Calculated properties

DFT-PBEsol predicts that CaAl2C2 (P-3m1, #164) has a long-wavelength refractive index (mean over directions) of 3.020.

DFT-PBEsol predicts that MgTiZn (P4/nmm, #129) has a bulk modulus of 70 GPa.